r2SCAN+rVV10 run on biaxially strained (−1.5%) clean Si(001)-(2×1), reaction PH3(g) → PH2* + H* (dissociative adsorption) at the two atoms of one dimer (bare Si and bare Si), 2.29 nm² cell finished: P-Si distance at the transition state (a bond that the reaction forms) = 2.28 Å, H-Si distance at the transition state (a bond that the reaction forms) = 2.03 Å, P-H distance at the transition state (a bond that the reaction breaks) = 1.58 Å, lower bound on the transition state's imaginary frequency = 926 cm-1